Computed values

PET-OMat-S (machine-learned potential) predicts that a neutral Te vacancy (next to 2 Ti and 1 Zr) in a sheet of Zr2TiTe6 (27-atom cell, from the pure elements) has a defect formation energy of 1.68 eV. SOGGA predicts that a neutral Kr interstitial in ZrPd12Bi3 [P4/mmm] (32-atom cell, from the pure elements) (remark: doubtful: it includes the strain energy of another functional's geometry) has a defect formation energy of 5.07 eV. r2SCAN+D3(BJ) gives a neutral Zn vacancy (site 2 of 4) in ZnSe [R3m] (32-atom cell, Se-rich) (remark: doubtful: it includes the strain energy of another functional's geometry) a defect formation energy of 2.07 eV. r2SCAN gives Vac_Ni (q = 0) in AgLaNiSi2 [P4/nmm] (30-atom supercell, referenced to the pure elements) a defect formation energy of 2.23 eV. r2SCAN+SOC gives Ag_Sb (q = 0) (site 1 of 2) in AgSbTe2 [P-3m1] (36-atom supercell, referenced to the pure elements) (remark: doubtful: it includes the strain energy of another functional's geometry) a defect formation energy of -0.74 eV. LAK predicts that Al_Sb (q = 0) (next to 2 Al and 2 In) in ordered In0.75Al0.25Sb [C2] (48-atom supercell, referenced to the pure elements) (remark: doubtful: it includes the strain energy of another functional's geometry) has a defect formation energy of 2.05 eV. SCAN+rVV10 gives a neutral Ta vacancy in Zr3TaSi2 [Fmm2] (36-atom cell, from the pure elements) (remark: doubtful: it includes the strain energy of another functional's geometry) a defect formation energy of 3.88 eV. MS-B86bl predicts that a neutral La vacancy (next to 4 Bi and 8 La) in La6AlBi [P4/mmm] (32-atom cell, from the pure elements) (remark: doubtful: it includes the strain energy of another functional's geometry) has a defect formation energy of 1.20 eV. PET-OMAD-S (machine-learned potential) gives a neutral C vacancy in Sc4CNSe2 [P2/m] (32-atom cell, from the pure elements) a defect formation energy of 2.06 eV. optPBE-vdW gives Vac_Al (q = 0) (site 6 of 9) in Ag2Al9Cu2Ni2 [P3m1] (45-atom supercell, referenced to the pure elements) (remark: doubtful: it includes the strain energy of another functional's geometry) a defect formation energy of 1.12 eV. PET-OMat-S (machine-learned potential) gives a neutral Si-on-Al antisite (8-fold site) in Fe5Al4Si [P4/mmm] (40-atom cell, from the pure elements) a defect formation energy of -0.64 eV. PBEsol predicts that a neutral Sr vacancy in SrPtAl2 [R-3m] (32-atom cell, from the pure elements) has a defect formation energy of 2.20 eV. LDA predicts that H_i (q = 0) in Ag5Pt3 [R-3m] (Pt-rich limit, 32-atom supercell) (remark: doubtful: it includes the strain energy of another functional's geometry) has a defect formation energy of -0.48 eV. r2SCAN gives Mn_Mo (q = 0) in AlMn2Mo [Fm-3m] (32-atom supercell, referenced to the pure elements) (remark: doubtful: the run may have ended in a false, metastable or unconverged electronic or spin state) a defect formation energy of 0.38 eV. r2SCAN+D3(BJ) gives Vac_Sn (q = 0) (site 2 of 2) in Se10Sn4Ta [P-3m1] (45-atom supercell, referenced to the pure elements) (remark: doubtful: the cells may differ in a second way, such as a distortion that only some of them made, so their differences needn't come from the stated change) a defect formation energy of 2.77 eV. LDA gives a neutral Se vacancy (site 2 of 2) in Cd5Zn5S8Se2 [Cm] (40-atom cell, from the pure elements) (remark: doubtful: it includes the strain energy of another functional's geometry) a defect formation energy of 3.30 eV. r2SCAN+D3(BJ)-ATM predicts that Cd_Hg (q = 0) (site 2 of 3) in ordered Cd0.4Hg0.6S0.2Te0.8 [Cm] (30-atom supercell, referenced to the pure elements) has a defect formation energy of -0.69 eV. r2SCAN predicts that Vac_P (q = 0) in P2Pd7Sc [I4/mmm] (30-atom supercell, referenced to the pure elements) has a defect formation energy of 1.75 eV. r2SCAN predicts that Vac_Ru (q = 0) in Al3PtRu2 [Cmmm] (24-atom supercell, referenced to the pure elements) has a defect formation energy of 2.19 eV. MS-B86bl predicts that Vac_S (q = 0) (next to 1 Nb and 2 Sn) in HfNb2S8Sn [P2/m] (24-atom supercell, referenced to the pure elements) (remark: doubtful: it includes the strain energy of another functional's geometry) has a defect formation energy of 0.72 eV. r2SCAN gives Vac_O (q = 0) (next to 1 In) in Ba2BrInO3 [P4/nmm] (28-atom supercell, referenced to the pure elements) a defect formation energy of 4.59 eV. r2SCAN gives Vac_As (q = 0) (site 2 of 5) in ordered In0.2Ga0.2Al0.6As [Cm] (30-atom supercell, referenced to the pure elements) a defect formation energy of 4.48 eV. LDA gives Pb_Br (q = 0) in Br6GePb2 [P-31m] (27-atom supercell, referenced to the pure elements) (remark: doubtful: it includes the strain energy of another functional's geometry) a defect formation energy of 3.09 eV. r2SCAN predicts that Vac_Nb (q = 0) in a sheet of AgNbS4Ta (28-atom supercell, referenced to the pure elements) has a defect formation energy of 4.91 eV.